Computed values

compound & symmetry & system & functional & remark & energy of substitution [eV] \\
\hline
rhombohedral ordered In0.25Ga0.75S & R3m & Zn_Ga (site 1 of 3), 1 of 12 replaced & r²SCAN+D3(BJ) & - & 0.87 \\
cubic Pd2P & Fm-3m & Zn_Pd, 1 of 16 replaced & SCAN+rVV10 & doubtful: it includes the strain energy of another functional's geometry & 0.56 \\
triclinic K2LiBO3 & P1 & P_O (site 3 of 3), 1 of 18 replaced & HSE06 & - & 5.70 \\
Pd2AuSnSb & P3m1 & Ga substituting for Sn, 1 in 6 & PET-OMat-S (machine-learned potential) & - & -0.25 \\